Calculated properties

1. Hf2PdSb3 (P-4m2): HISS D(E) averaged from about 0.4 eV below to about 0.4 eV above EF 0.366 states/eV per atom
2. cadmium germanium arsenide (CdGeAs2) (C2): SCAN D(E) averaged from about 0.4 eV below to about 0.4 eV above EF 0.187 states/eV per atom
3. Pt4Pd6LiAu (I4/mmm): PBEsol D(E) averaged from about 0.4 eV below to about 0.4 eV above EF 1.281 states/eV per atom
4. ZrIr2Fe (P4/mmm): optB88-vdW D(E) averaged from about 0.4 eV below to about 0.4 eV above EF 1.023 states/eV per atom, spin polarisation in the vicinity of the Fermi level -29.22 %, largest on-site spin moment 1.705 μB
5. Zr2GaN (C2/m): AM05 D(E) averaged from about 0.4 eV below to about 0.4 eV above EF 0.383 states/eV per atom
6. In2BiO2 (Fmmm): r2SCAN D(E) averaged from about 0.4 eV below to about 0.4 eV above EF 0.293 states/eV per atom, ω_max(Γ) of the simulation cell 606.4 cm⁻¹
7. MnFe5 (P2/m): MS-PBEl D(E) averaged from about 0.4 eV below to about 0.4 eV above EF 0.855 states/eV per atom, spin polarisation in the vicinity of the Fermi level 41.71 %, largest on-site spin moment 2.174 μB
8. Ni2VSi3 (P-4m2): AM05 D(E) averaged from about 0.4 eV below to about 0.4 eV above EF 0.654 states/eV per atom